Calculated properties

## trigonal TiSi3C4 (P3m1), -3% uniaxial deformation along [11-20]
PET-OMAD-S (machine-learned potential) results
strain energy Es: 11.31 meV/atom
uniaxial tensile stress (negative in compression): -11.28 GPa

## trigonal Hf2SSe3 (P3m1), -1.2% uniaxial deformation along [11-20]
PBE+D3(BJ) results
strain energy Es: 1.350 meV/atom
uniaxial tensile stress (negative in compression): -1.491 GPa

## PtBi2 (P31m), -1.2% biaxial strain in the (0001) plane
PBE results
remark: doubtful
strain energy Es: 2.511 meV/atom

## anatase TiO2 (I41/amd), -0.75% uniaxial strain along [001]
GFN1-xTB (tight binding) results
strain energy Es: 0.126 meV/atom
uniaxial tensile stress (negative in compression): -0.540 GPa

## Ti3C2Si (P63/mmc), -0.5% uniaxial strain along [1-100]
PET-OMat-S (machine-learned potential) results
strain energy Es: 0.270 meV/atom
uniaxial tensile stress (negative in compression): -1.450 GPa

## rhombohedral Sn3Si4Ge7 (R3m), under biaxial strain of +1% in the (0001) plane
PBE results
strain energy Es: 1.921 meV/atom
mean biaxial stress (tension positive): 1.300 GPa

## tetragonal CuAgAl2Se4 (I-4), under biaxial strain of +2% in the (001) plane
MACE-MPA-0+D3(BJ) (machine-learned potential) results
strain energy Es: 2.769 meV/atom
mean biaxial stress (tension positive): 0.949 GPa

## hexagonal La2O3, +1% uniaxial deformation along [0001]
PBE results
strain energy Es: 0.381 meV/atom
uniaxial tensile stress (negative in compression): 0.914 GPa

## orthorhombic YSc2InN4 (Pmm2), under biaxial strain of +2.4% in the (001) plane
PBEsol results
strain energy Es: 17.34 meV/atom
mean biaxial stress (tension positive): 9.042 GPa

## monoclinic Pt5Ni3Ge2Si6 (Pm), -1.2% uniaxial deformation along [100]
PET-OMat-S (machine-learned potential) results
strain energy Es: 0.733 meV/atom
uniaxial tensile stress (negative in compression): -1.370 GPa

## double perovskite Ba2ScNbO6 (Fm-3m), +1.6% biaxial strain in the (001) plane
PBEsol results
strain energy Es: 6.631 meV/atom
mean biaxial stress (tension positive): 4.942 GPa

## monoclinic FeCo2NiB4 (Pm), +1% uniaxial deformation along [010]
PET-OMat-S (machine-learned potential) results
strain energy Es: 0.579 meV/atom
uniaxial tensile stress (negative in compression): 2.334 GPa

## alpha-CsCl (Pm-3m), +0.75% biaxial strain in the (111) plane
r2SCAN results
strain energy Es: 0.213 meV/atom
mean biaxial stress (tension positive): 0.247 GPa

## L10 FePt (P4/mmm), under biaxial strain of -0.8% in the (001) plane
SevenNet-0 (machine-learned potential) results
strain energy Es: 1.442 meV/atom
mean biaxial stress (tension positive): -2.107 GPa

## TaSbO5 (Pm), -3% biaxial strain in the (001) plane
SevenNet-l3i5 (machine-learned potential) results
remark: doubtful
strain energy Es: 29.18 meV/atom
mean biaxial stress (tension positive): -10.33 GPa

## 21R-SiC, -1% uniaxial deformation along [1-100]
MACE-MPA-0 (machine-learned potential) results
strain energy Es: 1.334 meV/atom
uniaxial tensile stress (negative in compression): -4.035 GPa